At the GGA-PBEsol level, CdCN₂ [R-3m] (+1% biaxial strain in the (0001) plane) shows a static k value of 12.5.
At the r²SCAN level, K2CaGe2S4 [C2/m] (remark: doubtful) shows a static k value of 27.3.